Calculated properties

r2SCAN+rVV10 predicts that MeOH adsorbed on bare diamond(100), with symmetric dimers (2×1) (molecularly adsorbed at 0.99 per nm²) (remark: a lower magnetic state wasn't used; at best metastable, as a reacted form is lower in r2SCAN+rVV10) has a shortest nonbonded distance from adsorbate O to surface C of 2.73 Å, a largest change in C-H bond length on adsorption of 0.009 Å, a largest change in C-O bond length on adsorption of 0.005 Å and a largest change in O-H bond length on adsorption of 0.003 Å.
r2SCAN+rVV10 gives the band of the antisymmetric N-H stretch of NH2 bonded to two Hf (one mode per cell) at the reacting site before the step N-H* + SiMe3(NMe2) → N-SiMe3* + HNMe2 on aminated monoclinic HfO$_{2}$(001) with 3.8 bridging NH$_{2}$ and 3.8 bridging OH per nm² (in-plane cell area of 1.1 nm²) (remark: such values missed their lab check in r2SCAN+rVV10) a harmonic wavenumber of 3556 cm-1, an anharmonic wavenumber (Morse estimate) of 3399 cm-1 and a harmonic wavenumber with D in place of H of 2617 cm-1.
r2SCAN on r2SCAN+rVV10 geometries predicts that a Cl atom (bonded to Al, and to Al of the surface; one of 2 alike) of intact adsorbed AlMeCl2 on bare (0001) surface of α-Al$_{2}$O$_{3}$ (θ = 0.73 nm⁻²) has a Bader charge of Cl (ground state) of -0.83 e, a Bader charge of Cl (with the core hole, counting its charge) of -0.02 e and an adsorbate's gain of Bader electrons with the core hole (which overstates the charge transfer) of 0.16.
ωB97M-V/C-PCM//B3LYP-D4 gives the aqueous cleavage of the Si-O bond of SiH(GeH3)2-OH (a cluster model of SiGe) by water (3 further explicit waters, in pure water, associative path) (remark: this method missed its lab check; in ωB97M-V/SMD it lies below a neighboring minimum, so is no barrier from that side) a Gibbs energy of the first transition state relative to the separated reactants (Si-O forms and 2 H transfers, 25 °C) of 91.0 kJ/mol and a Gibbs energy of the second transition state relative to the separated reactants (Si-O breaks and 2 H transfers, 25 °C) of 91.4 kJ/mol.
optB88-vdW//rev-vdW-DF2 gives Si$_{3}$H$_{8}$* on acac-precovered CoSi(100) (mixed Co–Si termination, 2.6 acac ligands/nm²) (1.56 nm² cell, acac: acetylacetonate) (remark: the same calculation in rev-vdW-DF2 missed its lab check on clean surfaces; an adsorbate has partly split; it may split as it lands; an adsorbed state may be short-lived; the clean surface's cell may differ in width) a change in adsorption energy from the clean surface (positive if weaker) of 1.74 eV.
PBEsol on r2SCAN geometries predicts that a Be$_{Au}$ center in gold (Au) (Fm$\bar{3}$m, no. 225) (remark: not checked against measurements) has a solution energy (against bulk Be) of 0.25 eV.
ωB97M-V//r2SCAN+rVV10 gives the reaction O-H* + Ti(NMe2)4 → O-Ti(NMe2)3* + HNMe2 (first ligand exchange) on AlN(10-10), with one OH on each top Al and one H on each top N (0.93 nm² cell) (remark: not checked against measurements; other bonds change too) a reaction energy (from the separated reactants to the separated products) of -1.49 eV, a reaction energy (from the separated reactants to the adsorbed products, before desorption) of -1.46 eV and a desorption energy of the gaseous product of -0.03 eV.
HSE06 ΔSCF on r2SCAN+rVV10 geometries gives an O atom (in C4H10GaO3; bonded to C and O) of the adsorbed product of the step O-GaEt2* + O3 → O-GaEt(CH2CH2-OOOH)* (earlier: GaEt3 binds at O-H and loses Et as C2H6) on OH-terminated α-cristobalite SiO$_{2}$(101) bearing 4.9 single Si–OH groups per square nanometer (θ = 0.61 nm⁻²) (remark: not checked against measurements; the product may have lower forms; less sure, as electrons probably drifted into a level that the hole pulls down) a core-level O 1s binding-energy shift (relative to O bonded to O in gaseous O3) of -2.78 eV.
r²SCAN predicts that the 13 O atoms (those within 4 Å of the defect) at an O vacancy (charge 0; the missing O was bonded to 1 In, 1 Ga and 1 Zn; nearest metals Ga at 1.5 Å, In at 1.8 Å, Zn at 2.5 Å, Ga at 3.3 Å and Ga at 3.5 Å) in amorphous mixed oxide of indium, gallium and zinc in the atomic proportions 1:4:1 (remark: not checked against measurements; a learned potential made the glass) has a mean initial-state O 1s binding-energy shift (relative to the same atoms without the defect) of -0.06 eV.
ωB97M-V/SMD//B3LYP-D4 predicts that the aqueous cleavage of the Ge-Ge bond of GeH(GeH3)2-GeH3 (a cluster model of germanium) by HF2⁻ with NH4⁺ (3 further explicit waters, etchant at 1 mol/L, its parts already together, direct path with no adduct) (remark: this method missed its lab check; no saddle was found, so a constrained structure stands in for it) has a Gibbs energy of the first transition state relative to the separated reactants (Ge-F forms and Ge-Ge breaks, 25 °C) of 156.6 kJ/mol.
LAK on r2SCAN geometries gives an In atom (bonded to 6 O; 3.34 Å from the defect) at interstitial H (charge -1; as H on metal; nearest metals In at 1.8 Å, In at 1.8 Å, Ga at 3.0 Å, Ga at 3.1 Å and In at 3.3 Å) in amorphous indium gallium oxide with an atomic In:Ga ratio of 2:1 (remark: such values missed their lab check, which had only other elements; a learned potential made the glass; usually not the lowest form at this charge) a quadrupole coupling C_Q of ¹¹⁵In of -128 MHz.
rev-vdW-DF2 gives the reaction NiCp2(g) + CH3CH(CH3)OH(g) → Ni(s) + 2 CpH(g) + CH3C(CH3)O(g) (remark: this method missed its lab check, putting depositions too far uphill) an electronic reaction energy of -0.18 eV, a reaction free energy with each gas at 1 bar (200 °C) of -1.10 eV, a reaction free energy with each gas at 1 bar (300 °C) of -1.27 eV and a reaction free energy with each gas at 1 bar (400 °C) of -1.44 eV.
r2SCAN ΔSCF on r2SCAN+rVV10 geometries gives a C atom (in C6H18N3Ti; bonded to 3 H and N; one of 6 alike) of the adsorbed product of the step O-H* + Ti(NMe2)4 → O-Ti(NMe2)3* + HNMe2 on hydroxyl-covered β-Ga$_{2}$O$_{3}$(010) slab with 5.8 terminal and 5.8 bridging OH per nm² of surface (θ = 0.73 nm⁻²) (remark: its lab check passed, but had no case like this; the product may have lower forms) a core-level C 1s binding energy (from the vacuum level of the adsorbate-free surface, calibrated to one measured line) of 290.52 eV.
rev-vdW-DF2 gives the rhodium (100) surface with adsorbed Al(CH$_{3}$) (in-plane cell area 1.16 nm²) a work function (0.9 per nm²) of 5.22 eV, a mean Bader charge per adsorbate (0.9 per nm²) of 1.25 e, a work function (6.9 per nm²) of 5.01 eV, a mean Bader charge per adsorbate (6.9 per nm²) of 1.23 e, a work function (8.6 per nm²) of 5.04 eV and a mean Bader charge per adsorbate (8.6 per nm²) of 1.25 e.
HSE gives Ge on Zr's site next to Y on Zr's site in monoclinic ZrO2 (P21/c) (charge 0, spin 1/2, about C1 symmetry, nucleus: Y with 7 O at 2.16 to 2.59 Å, part of the defect, 4.55 Å from the atom with the most spin) (remark: a lower, rearranged state exists; the isotropic part lacks core polarization) a principal ⁸⁹Y hyperfine value (smallest in size) of -4.13 MHz, a principal ⁸⁹Y hyperfine value (middle in size) of -4.18 MHz and a principal ⁸⁹Y hyperfine value (largest in size) of -8.26 MHz.
transition-state theory on r2SCAN+rVV10 predicts that a single Mn adatom at an A step (with a square microfacet) of Mg(0001) (remark: this method missed its lab check on barriers; the adatom is metastable, as it's lower once it enters or rearranges the surface; the prefactor is assumed, and may be tenfold off; only a scale, as the barrier is under 3 kT) has a rate per path of descending the step by exchange (25 °C) of 7.9e+11 s⁻¹, a rate per path of descending the step by exchange (100 °C) of 8.7e+11 s⁻¹, a rate per path of descending the step by exchange (250 °C) of 9.7e+11 s⁻¹ and a rate per path of descending the step by exchange (400 °C) of 1e+12 s⁻¹.
LAK on r2SCAN geometries predicts that an O atom (bonded to 2 In, 1 Ga and 1 Zn; 2.73 Å from the defect) at an O vacancy (charge +2; the missing O was bonded to 3 In; nearest metals In at 2.4 Å, In at 2.5 Å, In at 3.0 Å, Zn at 3.1 Å and In at 3.2 Å) in amorphous In-Ga-Zn oxide (In:Ga:Zn = 3:1:1) (remark: such values missed their lab check; a learned potential made the glass) has a quadrupole coupling C_Q of ¹⁷O of 2.48 MHz.
BEEF-vdW + harmonic transition-state theory on rescaled rev-vdW-DF2 geometries and vibrations gives outward O diffusion at stepped Ir(211) (O overlayer of areal density 15.1 nm⁻² (11 atoms per cell), most weakly held atom rising from its optimal site 2.15 to 4.3 Å beneath the surface to its optimal site no more than 2.15 Å beneath it, remainder left adsorbed) (remark: not checked against measurements) a log10 of the rate constant in s⁻¹ (200 °C) of -2.9, a log10 of the rate constant in s⁻¹ (300 °C) of 0.0 and a log10 of the rate constant in s⁻¹ (400 °C) of 2.0.
GGA-PBEsol predicts that the band of the Si-N stretch of NH2 bonded to Hf and Si (one mode per cell) at the reacting site after the step N-H* + Hf(NEtMe)4 → N-Hf(NEtMe)3* + HNEtMe on Si(100)-(2×1) with coadsorbed NH$_{2}$ and H (one pair per dimer, all NH$_{2}$ along one edge of the dimer row) (in-plane cell area of 1.2 nm²) (remark: not checked against measurements; the product may have lower forms) has an infrared intensity (per cell, field normal to the surface) of 21 km/mol.
HSE06 (partly with r2SCAN force constants) + T-matrix and Boltzmann transport predicts that a Ba$_{C}$ center in 4H-silicon carbide (P6$_{3}$mc, no. 186) (hexagonal C position in the 4H lattice, charge q = +2, 2 unpaired e⁻, free-carrier scattering omitted, directional avg.) (remark: the same calculation in r2SCAN missed its lab check on dopants that give free carriers; the defect's scattering is probably a little low; leaves out scattering by the defect's spin or reorientation; from a small supercell, whose images affect the defect strongly) has a threshold defect concentration (lowering the lattice thermal conductivity at 300 K by 10%) of 1.9e+18 cm⁻³ and a threshold defect concentration (lowering the lattice thermal conductivity at 300 K by 50%) of 3e+19 cm⁻³.
r²SCAN predicts that an added F atom (bonded to 1 Al at 1.90 Å and 4 Ti at 2.13 to 2.17 Å; 4.1 Å into the electrode from the electrode's outer plane) at interstitial F (4.1 Å into the electrode from the electrode's outer plane) in a stack of monoclinic HfO$_{2}$(001) slab confined between the (001) faces of two Ti$_{3}$AlC electrodes (remark: one small model of the interface; the stack's own moments are left out) has a Bader charge of F (ground state) of -0.99 e.
ωB97X-D3(BJ) gives the formation of Ta(N(CH$_{3}$)$_{2}$)(CH$_{3}$O)$_{4}$ and SiH$_{3}$OCH$_{3}$ from Ta(CH$_{3}$O)$_{5}$ and SiH$_{3}$N(CH$_{3}$)$_{2}$ by gas-phase ligand exchange a Ta-O distance (reacting bond in the first reactant) of 1.92 Å, a Ta-O Mayer bond order (reacting bond in the first reactant) of 1.05, a Hirshfeld charge on the Ta in the first reactant of 0.87 e, a Si-N distance (reacting bond in the second reactant) of 1.72 Å, a Si-N Mayer bond order (reacting bond in the second reactant) of 1.11 and a Hirshfeld charge on the Si in the second reactant of 0.34 e.
r2SCAN+rVV10 gives the etch step *Ga + *AsH2 + HCl(g) → *Ga-Cl + AsH3(g) (HCl turning AsH2 into AsH3, with its Cl going to Ga; once the site has reacted with 2 HCl) on bare In0.5Ga0.5As(110) (1.46 nm² cell) (remark: the alloy is an ordered stand-in) a change in the cell's outward dipole (at the transition state, from the surface before the step) of -0.13 e Å and a change in the cell's outward dipole (after the step, with any gaseous product gone, from the surface before the step) of -0.21 e Å.
r2SCAN+rVV10 predicts that tungsten disulphide (WS$_{2}$) (P6$_{3}$/mmc, no. 194) (2H, uniaxial tensile stress along [0001]) has a transverse strain (perpendicular to the load and to [2-1-10], at 12.5% tensile strain) of -0.1 %.